Computed values

1. TiN/HfO₂/SiO₂ (t_HfO₂ = 1.2 nm, t_SiO₂ = 0.5 nm, O plane with 3 C): VASP (PBE) threshold voltage (Vt) 0.291 V, channel charge Qch/q 8.56 10¹²/cm², metal gate EWF 4.48 eV
2. TiC/HfO₂/SiO₂ (t_HfO₂ = 2.6 nm, t_SiO₂ = 0.4 nm, O plane with 2 N): our DFT code (PBE) threshold voltage (Vt) -0.377 V, log10(JG) -2.55 A/cm², metal gate EWF 3.82 eV, work of separation W_sep 6.01 J/m^2